{"compound": "cubic perovskite RbMgCl₃", "system": "-1% biaxial strain in the (110) plane", "method": "DD-r2SCANH", "calculated min. direct gap [eV]": 8.322}
{"compound": "Hg₃S₂Se", "space_group": "P6₃mc, no. 186", "method": "DFT (PBEsol)", "E_form [eV per atom]": -0.19}